ScRu₃Sn₂ (space group P3̄m1, no. 164) by DFT (r2SCAN) → Ru–Sn nearest-neighbor distance 2.68 angstrom, Sc–Ru nearest-neighbor distance 2.74 angstrom
Fe₃Ni₄Zn (space group Pmmm, no. 47) by DFT (r2SCAN) → zinc site moment -0.05 μ_B
TiVMn (space group Imma, no. 74) by DFT (r2SCAN) → stiffness coefficient c44 67.6 GPa, stiffness coefficient c55 66.2 GPa, stiffness coefficient c66 67.4 GPa
NiCo3F8 (space group P1) by hybrid DFT (HSE06) → calculated bandgap 4.89 eV
parapierrotite (TlSb₅S₈) by r2SCAN+rVV10 → energy above hull (E_hull) 0.0 meV/atom, cohesive energy 3.27 eV atom⁻¹, calculated density 4.94 g/cm³, DFT+SOC formation energy -0.330 eV atom⁻¹; vs measured: density 5.07 g/cm³ (directly measured density)
Cs2MoI2Cl4 (space group I4/mmm) by hybrid DFT (HSE06) → calculated bandgap 1.33 eV
Sc₂ZrGa₃ (space group Cmmm, no. 65) by DFT (r2SCAN) → 3d-projected electron count per Sc site in the occupied bands 1.9, scandium 3d band centre (filled states only, Fermi level at zero) -2.11 eV, 4d-projected electron count per Zr site in the occupied bands 3.2, zirconium 4d band centre (filled states only, Fermi level at zero) -2.21 eV, 4s-projected electron count per Ga site in the occupied bands 1.2, gallium 4s band centre (filled states only, Fermi level at zero) -6.95 eV
CaFe3Si2 (space group P6/mmm) by DFT (r2SCAN) → Fe–Si nearest-neighbor distance 2.42 angstrom, Ca–Si nearest-neighbor distance 2.97 angstrom
InNbTeO₅(TeO₃) (space group Pca2₁, no. 29) by DFT (r2SCAN) → mh* along c 1.4 m_0, mh* along a 1.5 m_0
CuScSnS3 (space group P21/m) by DFT (r2SCAN) → density-of-states mass of conduction electrons 1.3 m_0, effective density of states in the conduction band at 300 K 3.6e+19 cm⁻³, E_CB2 − E_CB1 0.32 eV, effective mass of holes 0.74 m_0, m*_DOS,h 0.78 m_0, 300 K effective density of valence-band states NV 1.7e+19 cm⁻³
La₂MnPt₄Sn₃ (space group P4̄m2, no. 115) by DFT (r2SCAN) → heat of formation -0.94 eV atom⁻¹
ScP2O7 (space group P21) by DFT (r2SCAN) → density-of-states mass of conduction electrons 9.1 m_0, effective density of states in the conduction band at 300 K 6.8e+20 cm⁻³, energy distance to the next-lowest conduction band with the same spin orientation 0.00 eV, effective mass of holes 5.3 m_0, m*_DOS,h 3.7 m_0, 300 K effective density of valence-band states NV 1.8e+20 cm⁻³
Mo₂Ni₃Si (space group Amm2, no. 38) by DFT (r2SCAN) → bare plasma frequency ωpl 2.47 eV, rms Fermi velocity ⟨v_F²⟩^(1/2) 1.98 ×10⁵ m/s, bulk resistivity × electron mean free path 17.2 ×10⁻¹⁶ Ω m², ωp,min 2.01 eV, maximum plasma frequency 2.78 eV, resistivity–mean free path product along the best axis 13.3 ×10⁻¹⁶ Ω m²
UO₂I (space group Cmcm, no. 63) by r2SCAN+rVV10 → CBM effective mass 17.00 m_0
Sr₂Zn₃Al₅ (space group Ibam, no. 72) by DFT (r2SCAN) → unscreened Drude plasma energy 5.08 eV, smallest eigenvalue of the unscreened plasma frequency tensor 4.87 eV, lowest plasmon frequency 12.62 eV, total solar absorptance of an opaque surface 40 %, luminous transmittance of a 10 nm thick film 22 %, width of the energy range where the principal components of Re ε differ in sign 0.00 eV
Mg6AgAu (space group P-6m2) by DFT (r2SCAN) → bare plasma frequency ωpl 6.87 eV, rms Fermi velocity ⟨v_F²⟩^(1/2) 10.8 ×10⁵ m/s, bulk resistivity × electron mean free path 11.6 ×10⁻¹⁶ Ω m², ωp,min 6.79 eV, maximum plasma frequency 7.03 eV, resistivity–mean free path product along the best axis 11.2 ×10⁻¹⁶ Ω m²